HSE06 on r2SCAN+rVV10 geometries run on Pca2₁ Hf₀.₅Zr₀.₅O₂ with 12.5% Ga on cation sites, compensated by vacancies on 3.12% of O sites, on a (111) polar-phase template at -2% epitaxial strain, in its own energetically favored orientation, one Hf₁₄Zr₁₄Ga₄O₆₂ quasirandom configuration (remark: not checked against measurements; the monoclinic phase is strongly distorted; the best-oriented polar phase is strongly distorted) finished: E_rel (reference: monoclinic film) = 31.6 meV per formula unit